Computed values

tetragonal AlTiTaO6 (P42nm), temperature: 300 by r2SCAN+U -> lattice thermal conductivity along c at 300 K by the Boltzmann equation in r2SCAN+U 3.68 W/(m K)
PdSeS (P212121), temperature: 300 by Boltzmann equation in r2SCAN+rVV10 -> mean lattice thermal conductivity at 300 K by the Boltzmann equation in r2SCAN 12.58 W/(m K), lattice thermal conductivity in its worst direction at 300 K by the Boltzmann equation in r2SCAN 2.00 W/(m K), ratio of the best direction's lattice thermal conductivity to the worst's at 300 K by the Boltzmann equation in r2SCAN 9.78, mean width of the phonons, as a share of their frequency, at 300 K by the Boltzmann equation in r2SCAN 0.70 %, share of the lattice thermal conductivity that is tunnelling between modes at 300 K by the Boltzmann equation in r2SCAN 0.49 %
MnCoSi4 (I41/acd), (101) surface, no spin by DFT (r2SCAN) (remark: may be polar) -> surface energy 2.07 J/m2
rhombohedral Li2BC (R3m), spin-orbit: if heavy by DFT (r2SCAN) -> phonon-limited resistivity at 300 K along the best direction in r2SCAN, with any correction for spin-orbit coupling 5.14 μΩ cm, ratio of the highest to the lowest resistivity by direction in r2SCAN, with any correction for spin-orbit coupling 5.21, phonon-limited resistivity at 77 K by Ziman's formula in r2SCAN, with any correction for spin-orbit coupling 0.22 μΩ cm, rise of the phonon-limited resistivity with temperature at 300 K in r2SCAN, with any correction for spin-orbit coupling 0.527 % per K, Drude lifetime of the electrons at 300 K in r2SCAN, with any correction for spin-orbit coupling 25.2 fs, plasma energy in r2SCAN, with any correction for spin-orbit coupling 5.25 eV
SrAgAs (P63/mmc), temperature: 300, grain: 50 by r2SCAN+rVV10 -> lattice thermal conductivity in its best direction at 300 K by the Boltzmann equation in r2SCAN 2.96 W/(m K), mean lattice thermal conductivity with one isotope of each element at 300 K by the Boltzmann equation in r2SCAN 2.74 W/(m K), share of the heat-carrying phonons' scattering that is by four-phonon collisions at 300 K by the Boltzmann equation in r2SCAN 13.1 %, free path beyond which half of the heat is carried at 300 K by the Boltzmann equation in r2SCAN 18.2 nm, lattice thermal conductivity along a at 300 K by the Boltzmann equation in r2SCAN 2.96 W/(m K), lattice thermal conductivity along b at 300 K by the Boltzmann equation in r2SCAN 2.96 W/(m K)
trigonal K2Ba3Ta2W2O15 (P-3m1), temperature: 300 by Boltzmann equation in r2SCAN -> mean lattice thermal conductivity at 300 K by the Boltzmann equation in r2SCAN 2.36 W/(m K), lattice thermal conductivity in r2SCAN at 300 K in the worst direction 0.99 W/(m K), ratio of the lattice thermal conductivity in r2SCAN at 300 K in the best direction to that in the worst 3.1, mean width of the phonons, as a share of their frequency, in r2SCAN at 300 K 2.4 %, share of the lattice thermal conductivity that is tunnelling between modes at 300 K by the Boltzmann equation in r2SCAN 17.93 %
rhombohedral (NF3)(CF4) (R3m) by HSE06+D3 -> calculated least direct gap 9.31 eV, density 1.73 g/cm³, energy above competing phases 4 meV/atom
tetragonal Ag2Hg2AsI3 (P-4m2) by hybrid DFT (HSE06) -> calculated least direct gap 1.08 eV, calculated band gap with spin-orbit coupling 0.87 eV
rhombohedral Mg3Zr4N7 (R3) by phonons alone in r2SCAN, at 300 K -> mean free path of electrons at 300 K in r2SCAN 8.5 nm
rhombohedral Na5Ca2N (R-3m) by DFT-PBEsol -> resistivity at 300 K of a square wire 8 nm wide 14.6 μΩ cm
rhombohedral Mg5SiO4 (R-3m) by DFT (r2SCAN) -> least plasma energy over polarisations 0.43 eV, ratio of the second-greatest to the greatest of the three principal plasma energies 1, share of sunlight that a flat surface absorbs 48 %, transmittance of daylight through a film 10 nm thick 82 %, plasmonic quality −ε1/ε2 at 633 nm 1.03, reflectance at 633 nm 53 %
InGa12AlN14 (P3) by DFT (r2SCAN) -> energy of formation -0.67 eV/atom
Ca3Y2As3 (P63/mcm) by DFT (r2SCAN) -> bulk modulus 58 GPa
tetragonal Tl2CdSiS4 (I-42m) by r2SCAN+rVV10 -> calculated band gap 1.33 eV
tetragonal CdZnSi2As4 (I-4) by DD-RSH-CAM with spin-orbit coupling -> calculated band gap 1.73 eV
double perovskite Sr2CaWO6 (P21/c) by hybrid DFT (HSE06) -> lattice thermal conductivity along a at 300 K by the Boltzmann equation in HSE06 2.59 W/(m K), lattice thermal conductivity along b at 300 K by the Boltzmann equation in HSE06 2.41 W/(m K), lattice thermal conductivity along c at 300 K by the Boltzmann equation in HSE06 2.66 W/(m K), free path beyond which half of the heat is carried at 300 K by the Boltzmann equation in HSE06 26.2 nm, mean lattice thermal conductivity with one isotope of each element at 300 K by the Boltzmann equation in HSE06 2.60 W/(m K), share of the heat-carrying phonons' scattering that is by four-phonon collisions at 300 K by the Boltzmann equation in HSE06 11.0 %